DFT results

Task: estimate the HSE06 result for NbAgSi2 (niobium silver silicide) (space group P4/nmm, No. 129).
Answer: incompressibility 158 GPa

Task: estimate the r2SCAN result for NbRh3B (space group Pm-3m).
Answer: incompressibility 252 GPa

Q: What does MACE-MPA-0 (machine-learned potential) give for intermetallic Au3Ag6In2 (space group C2/m, No. 12)?
A: The incompressibility is 85 GPa.

Q: What does GFN1-xTB (tight binding) give for ordered Sn0.5Si2.5N4 (space group I-4, No. 82)?
A: The incompressibility is 182 GPa.